W4ZrO12 in I4/mmm, #139 by r2SCAN+U -> dNN(W–O) 1.90 Å, dNN(Zr–O) 2.23 Å
α-Cr2SrO4 by r2SCAN+U -> dNN(Cr–O) 1.96 Å, dNN(Sr–O) 2.41 Å
Ba5Cr5O14 in P-3m1 by r2SCAN -> dNN(Cr–O) 1.68 Å, dNN(Ba–O) 2.66 Å
YZn3N3 in P63/mmc by r2SCAN -> dNN(Zn–N) 1.96 Å, dNN(Y–N) 2.40 Å
IrSr3Ba in P2_1, #4 by r2SCAN+rVV10 -> dNN(Ba–Ir) 2.80 Å, dNN(Sr–Ir) 2.91 Å
Ti3ZrPb4O12 in I4mm, #107 by r2SCAN -> dNN(Ti–O) 1.74 Å, dNN(Zr–O) 1.96 Å, dNN(Pb–O) 2.46 Å
W2MnCl10 in C2/c, #15 by r2SCAN+U+rVV10 -> dNN(W–Cl) 2.27 Å, dNN(Mn–Cl) 2.46 Å
zircon VGdO4 by r2SCAN -> dNN(V–O) 1.71 Å, dNN(Gd–O) 2.34 Å
AlPtSr2 in R3m, #160 by r2SCAN+rVV10 -> dNN(Pt–Al) 2.50 Å, dNN(Sr–Al) 3.31 Å, dNN(Sr–Pt) 3.31 Å
Mn3NbP6O24 in R3, #146 by r2SCAN -> dNN(P–O) 1.52 Å, dNN(Mn–O) 1.85 Å, dNN(Nb–O) 1.94 Å
GeF4 in I4/mmm by r2SCAN+rVV10 -> dNN(Ge–F) 1.70 Å
AgGeH2F8 in P-1, #2 by r2SCAN+rVV10 -> dNN(H–F) 1.00 Å, dNN(Ge–F) 1.73 Å, dNN(Ag–F) 2.06 Å
AuAsS in Pca2_1, #29 by r2SCAN+rVV10 -> dNN(As–S) 2.27 Å, dNN(Au–S) 2.44 Å
SnNbS2 in P63/mmc by r2SCAN -> dNN(Nb–S) 2.48 Å, dNN(Sn–S) 2.81 Å
CoNiTe4 in P2/m, #10 by r2SCAN+rVV10 -> dNN(Co–Te) 2.52 Å, dNN(Ni–Te) 2.55 Å
MnCoAl2 in P4/mmm by r2SCAN -> dNN(Co–Al) 2.44 Å, dNN(Mn–Al) 2.63 Å
Nb3MnS6 in P6_322, #182 by r2SCAN -> dNN(Nb–S) 2.48 Å, dNN(Mn–S) 2.51 Å
rock-salt SnP by r2SCAN -> dNN(Sn–P) 2.78 Å
Zr5ScN6 in C2/m, #12 by r2SCAN -> dNN(Sc–N) 2.25 Å, dNN(Zr–N) 2.27 Å
ScSBr in Pmmn, #59 by r2SCAN+rVV10 -> dNN(Sc–S) 2.56 Å, dNN(Sc–Br) 2.65 Å
1T-TiS2 in P-3m1 by r2SCAN+rVV10 -> dNN(Ti–S) 2.42 Å
Ag3PSe4 in Pmn2_1, #31 by r2SCAN -> dNN(P–Se) 2.23 Å, dNN(Ag–Se) 2.60 Å
NiY2BaO5 in Immm, #71 by r2SCAN+U -> dNN(Ni–O) 1.89 Å, dNN(Y–O) 2.25 Å, dNN(Ba–O) 2.88 Å
ZrMoP in P-62m by r2SCAN -> dNN(Mo–P) 2.45 Å, dNN(Zr–P) 2.73 Å